Computed values

Compound; Space group; Theory; Enthalpy of formation [eV per atom]
LiY2Si2; P4/mbm; DFT (PBE); -0.67